Calculated properties

Within DFT (r2SCAN), O-vacancy defect near the interface of an amorphous Al₂O₃ film on amorphous InGa₃Zn₂O₈ (3.2 Å into the amorphous Al2O3 from interface 1, at a site bonded to 4 Al) (remark: one site in one model; one charge is only metastable; the same calculation in HSE06 missed its lab check) is found to have a transition level above valence band of amorphous InGa3Zn2O8 (+1/0) of 3.10 eV.
O-vacancy defect near the interface of an amorphous HfO₂ film on amorphous InGa₃Zn₂O₈ (6.3 Å into the amorphous InGa3Zn2O8 from interface 2, at a site bonded to 3 Ga + 1 Zn) was studied in TASK (remark: one site in one model; a metastable level in HSE06; the glass itself may hold the carrier; the same calculation in HSE06 missed its lab check), where its transition level above valence band of amorphous InGa3Zn2O8 (+1/0) equals 0.67 eV.